Calculated properties

Crystal; Case; Functional; Remark; Result
p(2×2) asymmetric-dimer reconstruction of clean Si(100); C atom (bonded to 3 C and N) of intact adsorbed tBuNH2, θ = 0.85 nm⁻²; r²SCAN+rVV10; -; "min. C-C bond distance 1.52 Å; maximum bond distance r_max(C–C) 1.53 Å; d(C–N) 1.53 Å; z − z(top heavy atom of the adsorbate-free surface) 2.5 Å"
antiperovskite La3InC; relaxed using the r2SCAN functional; r2SCAN; -; "ballistic-limit conductance per cross-sectional area, current crossing the (001) plane 0.199 ×10¹⁵ S/m²; ballistic-limit conductance per cross-sectional area, current crossing the (110) plane 0.196 ×10¹⁵ S/m²; ballistic-limit conductance per cross-sectional area, current crossing the (111) plane 0.199 ×10¹⁵ S/m²"
SiHSiH_ad → 2 SiH_ad on Ru(10-11); -; rev-vdW-DF2; -; "length of the breaking Si-Si bond at the TS 3.05 Å; magnitude of the imaginary frequency at the transition state in the rigid-slab approximation 129 cm^-1; net Bader charge of the adsorbate at the transition state 0.84 e; zero-point vibrational energy correction to the forward reaction barrier -0.02 eV"
gas-phase reaction IrI3 → IrI2 + I; -; a collision-limit estimate on CCSD(T)//PBE0-D3(BJ) with Lindemann falloff; "not checked against measurements; the program warned about an electronic state; a ground state's spin is unsure; spin-orbit coupling is treated only roughly"; log10(k_max / s⁻¹) at 300 °C in 100 Pa N2, with k_max an upper bound on the rate constant 1.0
a free-standing (100) film of 6 cation layers cut from monoclinic (P21/c) ZrO2; with 4 H2O taken up on each face per 28 Å² cell; HSE06 on r²SCAN+rVV10 geometries; "not checked against measurements; some molecules are loosely bound and turn easily; sensitive to the arrangement of H"; "absolute difference in E_vac between the top and bottom surfaces 0.09 eV; Δ(E_vac − E_VBM) relative to the bare film (bulk VBM, mean of the two faces) 0.02 eV"
amorphous oxide of In and Ga in the atomic ratio 1:5; In atom (bonded to 6 O at 2.08 to 2.35 Å), melt-quench model no. 1, without defects; LAK on r²SCAN geometries; "such values missed their lab check, which had only other elements; a learned potential made the glass"; ¹¹⁵In C_Q 160 MHz
substitutional Cl on the O site in amorphous Ga-Zn-O (Ga:Zn = 1:1); original O-site coordination: 1 Ga + 2 Zn at 1.79, 1.90 and 1.95 Å, respectively; HSE06; "a learned potential made the glass; not checked against measurements; one site in one model"; "O vacancy filling energy relative to ½Cl2 (q = 0 empty, q = +1 filled, E_F at the CBM, negative if exothermic) -1.15 eV; O vacancy filling energy relative to ½Cl2 (q = +2 empty, q = +1 filled, E_F at the CBM, negative if exothermic) -2.97 eV"
gaseous IrO(OH)2⁺; singlet, cation of: dihydroxooxoiridium; PBE0-D3(BJ)//ωB97X-D3(BJ); -; S–T gap E_triplet − E_singlet (without ZPVE) 0.27 eV
W(110) (clean surface); "reaction [C5H7O2]* + Ta(NMe2)5 → NMe2* + [C5H7O2]Ta(NMe2)4* (Ta(NMe2)5 = pentakis(dimethylamido)tantalum) at a full inhibitor layer of acetylacetone (enol) (bound by Hacac → C5H7O2* + ½ H2; 2.7 per nm²), 1.48 nm² of surface per supercell"; rev-vdW-DF2//r²SCAN+rVV10; "not checked against measurements; from a constrained structure, not a true saddle"; "TS energy relative to separated reactants 4.91 eV; reaction barrier from the adsorbed state 5.57 eV"
non-symmetric 93° grain boundary on (-1 -1 0)_1/(1 4 -3)_2 in TiSi of the FeB type; -; r2SCAN; a lower structure may exist; largest void radius, taken to atomic centers with no atomic radius subtracted 2.14 Å
NH2N adsorbed on Rh(111); -; rev-vdW-DF2; -; "net atoms-in-molecules (AIM) charge of the adsorbate -0.32 e; ΔΦ (after minus before adsorption) at one adsorbate per 1.01 nm² -0.73 eV; highest unscaled harmonic adsorbate frequency ω_max 3448 cm^-1"
atomic F adsorbed on Si-terminated C54-TiSi2(111); -; optB88-vdW//rev-vdW-DF2; the same calculation in rev-vdW-DF2 missed its lab check on binding energies; "ΔG of adsorption at 200 °C and a pressure of 10 Pa, harmonic adsorbate model -4.01 eV; ΔG of adsorption at 300 °C and a pressure of 10 Pa, harmonic adsorbate model -3.81 eV; ΔG of adsorption at 400 °C and a pressure of 10 Pa, harmonic adsorbate model -3.61 eV"